Simulation summary

a free-standing (100) film of 8 cation layers cut from non-polar orthorhombic (Pbcn) HfO2 (indexed on a 4.9 × 5.7 × 5.2 Å cell, bare) was studied in r2SCAN+rVV10 (remark: not checked against measurements), where its spacing between cation layers 1 and 2 (counted from the surface, mean of both faces) equals 2.435 Å, its spacing between cation layers 2 and 3 (counted from the surface, mean of both faces) equals 2.458 Å, its spacing between cation layers 3 and 4 (counted from the surface, mean of both faces) equals 2.453 Å and its spacing between cation layers 4 and 5 (counted from the surface, mean of both faces) equals 2.455 Å.

Within r2SCAN+rVV10, an isolated slab with 8 metal-atom layers built from bulk P42/nmc Hf₀.₅Zr₀.₅O₂ in the (100) orientation (indices based on a 3.6 × 3.6 × 5.2 Å unit cell, alternating Hf/Zr layers, 2 substitution(s) of 2 F for one O per 37 Å² on each side) (remark: not checked against measurements; it may have no barrier to the lower form; only metastable) is found to have a spacing between cation layers 1 and 2 (counted from the surface, mean of both faces) of 1.707 Å, a spacing between cation layers 2 and 3 (counted from the surface, mean of both faces) of 1.813 Å, a spacing between cation layers 3 and 4 (counted from the surface, mean of both faces) of 1.772 Å and a spacing between cation layers 4 and 5 (counted from the surface, mean of both faces) of 1.809 Å.

a free-standing (110) film of 8 cation layers cut from polar orthorhombic (Pca21) ZrO2 (polar axis c, with 3 × (O added as a peroxide) on each face per 37 Å² cell) was studied in r2SCAN+rVV10 (remark: not checked against measurements), where its spacing between cation layers 1 and 2 (counted from the surface, mean of both faces) equals 1.602 Å, its spacing between cation layers 2 and 3 (counted from the surface, mean of both faces) equals 2.046 Å, its spacing between cation layers 3 and 4 (counted from the surface, mean of both faces) equals 1.605 Å and its spacing between cation layers 4 and 5 (counted from the surface, mean of both faces) equals 2.046 Å.